Ti5Fe (C2/m) | GGA-PBEsol | mean distance from the Ti site to its first shell of neighbours 2.838 Å
Ti2Re2S7Te (Pm) | r2SCAN+D3(BJ) | mean distance from the Ti site to its first shell of neighbours 2.398 Å